Calculated properties

According to HSE06, a (1 0 0) slab of orthorhombic GdInO₃ (film thickness 8.8 Å) has an ionization energy of 6.60 eV.
According to HSE06, a Cu_Zn center (site 3 of 3) in ordered Mg₀.₂₅Zn₀.₇₅O [Cc] (1 of 12 replaced) has a theoretical E_gap (HOMO-LUMO) of 2.912 eV, a net spin magnetisation per cell of 1 μ_B and a highest spin magnetic moment among all atomic sites of 0.780 μ_B.
At the PBEsol level, a (112̄0) slab of 1T-PdSe₂ [P3̄m1] (film thickness 3.8 Å) shows a theoretical energy gap of 0.00 eV. Experimentally, PdSe2 (orthorhombic, Pbca) has a band gap of 0.4 eV (polycrystal, thermal gap, p-type).
According to r2SCAN, K substituting for Sr in SrCu2O3 [Cmmm] (1 in 9) has a density of states within about 0.4 eV of the Fermi energy of 0.290 states/eV per atom.
At the mBEEF level, a Pt_Ta⁰ center in Ta₂RuPt [I4/mmm] (relative to the pure elements, supercell of 32 atoms) (remark: doubtful: it includes the strain energy of another functional's geometry) shows a formation energy of -0.25 eV.
At the PBEsol level, Cu₃VSTe₃ [R3m] shows a volume of 23.0 Å³/atom.
According to PET-MAD-S 1.6 (machine-learned potential), Ta4Ir [I4/m] has a single-crystal elastic constant C44 of 67.05 GPa, a Poisson's ratio (Voigt–Reuss–Hill average) of 0.356, a speed of sound (longitudinal, polycrystalline) of 3.676 km s⁻¹, a transverse sound velocity vt of the polycrystalline aggregate of 1.740 km s⁻¹ and a θD from the mean sound velocity of 226.1 K.
According to TASK, As substituting for S (site 2 of 3) in Si2S3Se [Cm] (1 in 24) has a net spin magnetisation per cell of 1.003 μ_B and a highest spin magnetic moment among all atomic sites of 0.409 μ_B.
According to r2SCAN, a Snᵢ⁰ center in ordered Ge₀.₅Si₃Sn₀.₅C₃ [Cm] (supercell of 28 atoms) has a density of states within about 0.4 eV of the Fermi energy of 0.144 states/eV per atom.
According to PET-OMAD-S (machine-learned potential), a (112̄0) slab of ordered CsYS₁.₅Te₀.₅ [P3m1] (film thickness 8.3 Å) has a surface energy σ of 0.45 J/m2.
At the PBEsol level, a (1 0 0) slab of barite-type KBF₄ (film thickness 13.0 Å) shows an ionization energy of 8.02 eV.
At the r2SCAN level, a (1 0 1) slab of V₃Mo₂Pd [P4/mmm] (film thickness 8.7 Å) shows a mean NN distance of 2.543 Å, a slab thickness between the outermost nuclei of 7.568 Å and a smallest interatomic separation of 2.370 Å.
According to r2SCAN+D3(BJ)-ATM+SOC, a (101̄0) slab of Sc₆ZnBi₂ [P6̄2m] (film thickness 20.2 Å) has a WF of 3.38 eV.
At the r2SCAN level, a neutral S interstitial in KLaGeS4 [P21] (28-atom cell) shows a largest displacement magnitude among host-lattice atoms of 0.771 Å.
At the PBEsol+U level, a Ta_Pu center in SrPuO₄ [R3̄m] (doped with 25% tantalum) shows a net spin magnetisation per cell of 5 μ_B and a highest spin magnetic moment among all atomic sites of 2.250 μ_B.
At the r2SCAN level, ordered Sn₀.₂Ge₀.₈S₀.₄Te₀.₆ [R3m] shows a lattice parameter a of 4.083 Å, a unit cell dimension c of 54.22 Å, a ρ of 5.448 g cm⁻³, a mean NN distance of 2.735 Å and a smallest interatomic separation of 2.596 Å.